{"formula": "free-standing (101) slab of tetragonal (P42/nmc) ZrO2 with 6 cation layers", "case": "surface co-doped with 1 Nb for Zr and 1 N for O per 45 Å² cell (outermost cation layer), clean, cell for indices 3.6 × 3.6 × 5.2 Å", "xc": "one-shot HSE06 on r²SCAN+rVV10 orbitals and geometries", "remark": "not checked against measurements", "Nb doping energy relative to monoclinic NbON as reactant and monoclinic ZrO2 as product [eV per Nb]": 0.296}
{"formula": "Pca2_1 HfO2 (100) slab in vacuum (6 cation layers)", "case": "P ∥ c, bare 1×2 slab cell, 1 Nb-for-Hf and 1 N-for-O substitutions per 51 Å², dopants in the cation layer just below the surface", "xc": "LDA on r²SCAN+rVV10 geometries", "remark": "not checked against measurements; the doped film is only metastable", "Nb doping energy relative to monoclinic NbON as reactant and monoclinic HfO2 as product [eV per Nb]": 0.471, "vacuum-level step change ΔΔE_vac (doped minus undoped, dopant side minus opposite side) [eV]": -0.15}